First-principles data

optB88-vdW run on PbHf2C [P63/mmc, no. 194], in the Hf2InC lattice finished: density of electronic states g(E) within roughly 0.2 eV on either side of the Fermi level = 0.403 states/eV per atom
r²SCAN run on GdTh [Pm-3m, no. 221] (remark: not the ground state) finished: density of electronic states g(E) within roughly 0.2 eV on either side of the Fermi level = 1.791 states/eV per atom, average vF = 3.817 10⁵ m/s, spin polarisation near the Fermi level = 0.14 %, maximum site-projected spin moment = 6.959 Bohr magnetons
PBEsol run on InTiP2 [P4/mmm, no. 123], in the ScInP2 lattice finished: density of electronic states g(E) within roughly 0.2 eV on either side of the Fermi level = 0.616 states/eV per atom, average vF = 4.614 10⁵ m/s, maximum site-projected spin moment = 0.001 Bohr magnetons
PBE run on BiInAg [Imm2, no. 44] finished: density of electronic states g(E) within roughly 0.2 eV on either side of the Fermi level = 0.418 states/eV per atom, average vF = 9.985 10⁵ m/s
PBE run on Al4BaSi3 [P4/mmm, no. 123], in the BaMg4Si3 lattice finished: density of electronic states g(E) within roughly 0.2 eV on either side of the Fermi level = 0.356 states/eV per atom
LDA run on SnZrSe4 [P2/m, no. 10], under 4 GPa finished: density of electronic states g(E) within roughly 0.2 eV on either side of the Fermi level = 0.240 states/eV per atom
PBEsol run on PbHgSSe [Pmm2], at 1.5 GPa finished: density of electronic states g(E) within roughly 0.2 eV on either side of the Fermi level = 0.225 states/eV per atom, average vF = 7.477 10⁵ m/s
GFN1-xTB (tight binding) run on Mo2NbS3Se3 [P3m1, no. 156], (0001) plane strained biaxially by +0.75% (remark: doubtful: it relaxed to a cell whose proportions differ from the given one's by over 8%) finished: density of electronic states g(E) within roughly 0.2 eV on either side of the Fermi level = 0.571 states/eV per atom, E_strain = 1.068 meV atom⁻¹, average in-plane stress (tensile positive) = 1.161 GPa
AM05 run on WNbO4 [Cmmm, no. 65], biaxially strained by +1.6% in the (001) plane, cell otherwise fixed (remark: doubtful: the average over energy may be far from the value at the Fermi level itself, and can even change the other way) finished: density of electronic states g(E) within roughly 0.2 eV on either side of the Fermi level = 0.494 states/eV per atom
PBE run on Fe3CoPtNi [P4mm] finished: density of electronic states g(E) within roughly 0.2 eV on either side of the Fermi level = 0.933 states/eV per atom, spin polarisation near the Fermi level = -66.42 %, maximum site-projected spin moment = 2.861 Bohr magnetons
PBE run on Nb3CN2 [P-3m1, no. 164] finished: density of electronic states g(E) within roughly 0.2 eV on either side of the Fermi level = 0.451 states/eV per atom
PBE run on Al2CuNi [R3m, no. 160], in the AgCuAl2 lattice finished: density of electronic states g(E) within roughly 0.2 eV on either side of the Fermi level = 0.542 states/eV per atom, orientationally averaged unscreened plasma frequency = 5.658 eV, basal-plane Drude plasma energy ħω_p = 5.505 eV, unscreened plasma frequency along c = 5.952 eV, mean ρ0 × λ over crystal directions = 10.88 10⁻¹⁶ Ω m², ab-plane ρ × λ = 10.48 10⁻¹⁶ Ω m²